First-principles data

formula & symmetry & method & remark & result & measured \\
\hline
Y$_{2}$CuGa & Fm-3m, No. 225 & PET-OMat-S (machine-learned potential) & - & arithmetic mean of the Voigt and Reuss shear moduli 31.82 GPa; modulus of elasticity (Hill average) 82.07 GPa; C$_{11}$ 96.59 GPa; C$_{12}$ 49.33 GPa; C$_{44}$ 38.83 GPa; VRH Poisson's ratio 0.290 & - \\
Hf$_{2}$W$_{3}$ & R-3m, No. 166 & PET-OMAD-S (machine-learned potential) & - & arithmetic mean of the Voigt and Reuss shear moduli 52.33 GPa; modulus of elasticity (Hill average) 143.9 GPa; C$_{11}$ 257.2 GPa; C$_{12}$ 159.9 GPa; C$_{13}$ 148.8 GPa; C$_{33}$ 291.5 GPa & - \\
Si5CGe4 & R3m & SevenNet-l3i5 (machine-learned potential) & - & arithmetic mean of the Voigt and Reuss shear moduli 36.76 GPa; modulus of elasticity (Hill average) 95.96 GPa; C$_{11}$ 116.3 GPa; C$_{12}$ 55.53 GPa; C$_{13}$ 57.54 GPa; C$_{33}$ 180.1 GPa & - \\
MgPt6Ga & P4/mmm & MACE-MPA-0 (machine-learned potential) & - & arithmetic mean of the Voigt and Reuss shear moduli 64.96 GPa; modulus of elasticity (Hill average) 174.8 GPa; C$_{11}$ 238.8 GPa; C$_{12}$ 164.3 GPa; C$_{13}$ 162.7 GPa; C$_{33}$ 243.6 GPa & - \\
Ca$_{2}$PtIn & P4/mmm, No. 123 & PET-MAD-S 1.6 (machine-learned potential) & - & arithmetic mean of the Voigt and Reuss shear moduli 23.77 GPa; modulus of elasticity (Hill average) 61.50 GPa; C$_{11}$ 80.13 GPa; C$_{12}$ 31.62 GPa; C$_{13}$ 44.03 GPa; C$_{33}$ 52.82 GPa & - \\
Rb$_{3}$LuBr$_{5}$Cl & P1, No. 1 & PBEsol & - & arithmetic mean of the Voigt and Reuss shear moduli 4.81 GPa; modulus of elasticity (Hill average) 12.83 GPa; highest Gamma-point phonon wavenumber of the calculated cell 242.1 cm^-1; E$_{mix}$ (ref. Rb$_{3}$LuCl$_{6}$ and Rb$_{3}$LuBr$_{6}$, both R-3) -2.124 meV atom⁻¹; VRH Poisson's ratio 0.335; longitudinal acoustic velocity (polycrystalline average) 2.253 km/s & - \\
TiAg4Al & Cmmm & MACE-MPA-0 (machine-learned potential) & - & arithmetic mean of the Voigt and Reuss shear moduli 26.10 GPa; modulus of elasticity (Hill average) 71.85 GPa; VRH Poisson's ratio 0.377; longitudinal acoustic velocity (polycrystalline average) 4.008 km/s; polycrystalline shear wave velocity 1.783 km/s; Debye temperature derived from elastic moduli 232.6 K & - \\
SrZrAs$_{2}$O$_{8}$ & C2/m, No. 12 & SevenNet-l3i5 (machine-learned potential) & - & arithmetic mean of the Voigt and Reuss shear moduli 31.76 GPa; modulus of elasticity (Hill average) 79.32 GPa; VRH Poisson's ratio 0.248; longitudinal acoustic velocity (polycrystalline average) 4.878 km/s; polycrystalline shear wave velocity 2.822 km/s; Debye temperature derived from elastic moduli 371.3 K & - \\
BaSrSi & F-43m, No. 216 & vdW-DF2 & - & arithmetic mean of the Voigt and Reuss shear moduli 11.94 GPa; modulus of elasticity (Hill average) 30.68 GPa; C$_{11}$ 52.29 GPa; C$_{12}$ 9.38 GPa; C$_{44}$ 7.90 GPa & - \\
FrRb$_{2}$I$_{2}$Br & Cm, No. 8 & PET-MAD-S 1.6 (machine-learned potential) & - & arithmetic mean of the Voigt and Reuss shear moduli 4.92 GPa; modulus of elasticity (Hill average) 12.57 GPa; highest Gamma-point phonon wavenumber of the calculated cell 88.05 cm^-1; E$_{mix}$ (ref. FrRb$_{2}$Br$_{3}$ and FrRb$_{2}$I$_{3}$, both P-3m1) 4.156 meV atom⁻¹; VRH Poisson's ratio 0.279; longitudinal acoustic velocity (polycrystalline average) 2.023 km/s & - \\
BaSnHgO$_{2}$Cl$_{2}$ & Cm, No. 8 & MACE-MPA-0 (machine-learned potential) & - & arithmetic mean of the Voigt and Reuss shear moduli 12.82 GPa; modulus of elasticity (Hill average) 33.44 GPa; VRH Poisson's ratio 0.305; longitudinal acoustic velocity (polycrystalline average) 2.881 km/s; polycrystalline shear wave velocity 1.527 km/s; Debye temperature derived from elastic moduli 175.8 K & - \\
Sr$_{4}$TiSnO$_{8}$ & C2/m, No. 12 & rigid-ion Morse (force field) & doubtful & arithmetic mean of the Voigt and Reuss shear moduli 57.74 GPa; modulus of elasticity (Hill average) 148.3 GPa; highest Gamma-point phonon wavenumber of the calculated cell 857.7 cm^-1; VRH Poisson's ratio 0.284; longitudinal acoustic velocity (polycrystalline average) 6.008 km/s; polycrystalline shear wave velocity 3.297 km/s & - \\
SrTlO$_{6}$I & P312, No. 149 & PBEsol+D3 & - & arithmetic mean of the Voigt and Reuss shear moduli 31.97 GPa; modulus of elasticity (Hill average) 84.67 GPa; C$_{11}$ 160.9 GPa; C$_{12}$ 99.16 GPa; C$_{13}$ 49.20 GPa & - \\
NbPtGa & F-43m & vdW-DF3-opt1 & - & arithmetic mean of the Voigt and Reuss shear moduli 67.73 GPa; modulus of elasticity (Hill average) 180.4 GPa; C$_{11}$ 240.2 GPa; C$_{12}$ 147.6 GPa; C$_{44}$ 87.41 GPa & - \\
potassium metatitanate (K$_{2}$TiO$_{3}$) & Imm2, No. 44 & PET-MAD-S 1.6 (machine-learned potential) & - & arithmetic mean of the Voigt and Reuss shear moduli 26.08 GPa; modulus of elasticity (Hill average) 68.49 GPa; VRH Poisson's ratio 0.313; longitudinal acoustic velocity (polycrystalline average) 5.569 km/s; polycrystalline shear wave velocity 2.906 km/s; Debye temperature derived from elastic moduli 387.4 K & - \\
Sb$_{3}$AlSe$_{2}$S$_{2}$Te$_{2}$ & Cm, No. 8 & PET-OMat-S+D3(BJ) (machine-learned potential) & - & arithmetic mean of the Voigt and Reuss shear moduli 17.77 GPa; modulus of elasticity (Hill average) 43.86 GPa; VRH Poisson's ratio 0.234 & - \\
Ga5PAs3Sb & R3m & PET-OMat-S+D3(BJ) (machine-learned potential) & - & arithmetic mean of the Voigt and Reuss shear moduli 37.80 GPa; modulus of elasticity (Hill average) 94.57 GPa; C$_{11}$ 119.1 GPa; C$_{12}$ 37.77 GPa; C$_{13}$ 30.88 GPa; C$_{33}$ 132.3 GPa & - \\
TiWP2 & P-3m1 & MACE-MPA-0 (machine-learned potential) & - & arithmetic mean of the Voigt and Reuss shear moduli 138.4 GPa; modulus of elasticity (Hill average) 351.8 GPa; C$_{11}$ 357.3 GPa; C$_{12}$ 170.5 GPa; C$_{13}$ 201.1 GPa; C$_{33}$ 478.6 GPa & - \\
Ag$_{3}$InGa$_{2}$O$_{6}$ & C2/m, No. 12 & r²SCAN & - & arithmetic mean of the Voigt and Reuss shear moduli 43.19 GPa; modulus of elasticity (Hill average) 118.0 GPa; highest Gamma-point phonon wavenumber of the calculated cell 651.9 cm^-1; E$_{mix}$ (ref. AgInO$_{2}$ and AgGaO$_{2}$, both R-3m) 14.55 meV atom⁻¹; VRH Poisson's ratio 0.366; longitudinal acoustic velocity (polycrystalline average) 5.316 km/s & - \\
Hg3Cd3SeTe5 & P3m1 & PBEsol & - & arithmetic mean of the Voigt and Reuss shear moduli 13.22 GPa; modulus of elasticity (Hill average) 35.91 GPa; C$_{11}$ 60.68 GPa; C$_{12}$ 36.33 GPa; C$_{13}$ 28.59 GPa; C$_{33}$ 72.46 GPa & - \\
RbNa2AgSO & Pmn21 & SevenNet-l3i5 (machine-learned potential) & - & arithmetic mean of the Voigt and Reuss shear moduli 10.78 GPa; modulus of elasticity (Hill average) 28.16 GPa; highest Gamma-point phonon wavenumber of the calculated cell 555.5 cm^-1; VRH Poisson's ratio 0.306; longitudinal acoustic velocity (polycrystalline average) 3.496 km/s; polycrystalline shear wave velocity 1.849 km/s & - \\
Mg$_{3}$CdZn$_{4}$Se$_{8}$ & P3m1, No. 156 & PET-OMAD-S (machine-learned potential) & - & arithmetic mean of the Voigt and Reuss shear moduli 18.72 GPa; modulus of elasticity (Hill average) 50.28 GPa; C$_{11}$ 80.05 GPa; C$_{12}$ 43.03 GPa; C$_{13}$ 34.95 GPa; C$_{33}$ 95.71 GPa & - \\
LiBaSF & P4/nmm & PBEsol & - & arithmetic mean of the Voigt and Reuss shear moduli 28.52 GPa; modulus of elasticity (Hill average) 71.69 GPa; C$_{11}$ 99.30 GPa; C$_{12}$ 21.56 GPa; C$_{13}$ 36.02 GPa & - \\
Ni$_{2}$PbO$_{4}$ & Fd-3m, No. 227 & SevenNet-l3i5 (machine-learned potential) & - & arithmetic mean of the Voigt and Reuss shear moduli 29.68 GPa; modulus of elasticity (Hill average) 83.25 GPa; C$_{11}$ 156.4 GPa; C$_{12}$ 134.9 GPa; C$_{44}$ 56.86 GPa; VRH Poisson's ratio 0.402 & - \\
FrCs$_{3}$Br$_{4}$Cl$_{4}$ & Amm2, No. 38 & PET-MAD-S 1.6 (machine-learned potential) & - & arithmetic mean of the Voigt and Reuss shear moduli 7.99 GPa; modulus of elasticity (Hill average) 19.64 GPa; highest Gamma-point phonon wavenumber of the calculated cell 251.9 cm^-1; E$_{mix}$ (ref. FrBrCl and CsBrCl, both C2/m) -13.07 meV atom⁻¹; VRH Poisson's ratio 0.229; longitudinal acoustic velocity (polycrystalline average) 2.511 km/s & - \\
PtAg2In & I-4m2 & SevenNet-0 (machine-learned potential) & doubtful: it relaxed to a cell whose proportions differ from the given one's by over 8% & arithmetic mean of the Voigt and Reuss shear moduli 21.94 GPa; modulus of elasticity (Hill average) 61.95 GPa; C$_{11}$ 138.6 GPa; C$_{12}$ 94.72 GPa; C$_{13}$ 112.8 GPa; C$_{33}$ 140.5 GPa & - \\
CoMo$_{3}$ & Immm, No. 71 & EAM (force field) & - & arithmetic mean of the Voigt and Reuss shear moduli 90.79 GPa; modulus of elasticity (Hill average) 233.9 GPa; VRH Poisson's ratio 0.288; longitudinal acoustic velocity (polycrystalline average) 5.633 km/s; polycrystalline shear wave velocity 3.072 km/s; Debye temperature derived from elastic moduli 414.0 K & - \\
rock-salt tin selenide & Fm-3m, No. 225 & PET-OMAD-S (machine-learned potential) & - & arithmetic mean of the Voigt and Reuss shear moduli 22.42 GPa; modulus of elasticity (Hill average) 59.40 GPa; C$_{11}$ 136.3 GPa; C$_{12}$ 16.61 GPa; C$_{44}$ 9.94 GPa; VRH Poisson's ratio 0.325 & SnSe (Pnma): Poisson's ratio = 0.37 (ultrasonic pulse echo); SnSe (α, Pnma): shear modulus = 16 GPa, Young's modulus = 39 GPa \\
BaY2S3 & P-3m1 & SevenNet-l3i5 (machine-learned potential) & - & arithmetic mean of the Voigt and Reuss shear moduli 31.63 GPa; modulus of elasticity (Hill average) 82.52 GPa; C$_{11}$ 106.7 GPa; C$_{12}$ 44.02 GPa; C$_{13}$ 56.44 GPa; C$_{33}$ 106.7 GPa & - \\
Mo$_{4}$GeSi$_{7}$ & Pmm2, No. 25 & SevenNet-l3i5 (machine-learned potential) & - & arithmetic mean of the Voigt and Reuss shear moduli 89.05 GPa; modulus of elasticity (Hill average) 233.3 GPa; VRH Poisson's ratio 0.310; longitudinal acoustic velocity (polycrystalline average) 7.048 km/s; polycrystalline shear wave velocity 3.699 km/s; Debye temperature derived from elastic moduli 512.5 K & - \\
Sr3PN & Cm & PET-OMat-S (machine-learned potential) & - & arithmetic mean of the Voigt and Reuss shear moduli 11.42 GPa; modulus of elasticity (Hill average) 30.58 GPa; highest Gamma-point phonon wavenumber of the calculated cell 351.5 cm^-1; VRH Poisson's ratio 0.339; longitudinal acoustic velocity (polycrystalline average) 3.599 km/s; polycrystalline shear wave velocity 1.776 km/s & - \\
RbFeO$_{3}$ & R-3m, No. 166 & MACE-MPA-0 (machine-learned potential) & - & arithmetic mean of the Voigt and Reuss shear moduli 19.18 GPa; modulus of elasticity (Hill average) 50.58 GPa; C$_{11}$ 85.45 GPa; C$_{12}$ 33.18 GPa; C$_{13}$ 19.25 GPa; C$_{33}$ 103.9 GPa & - \\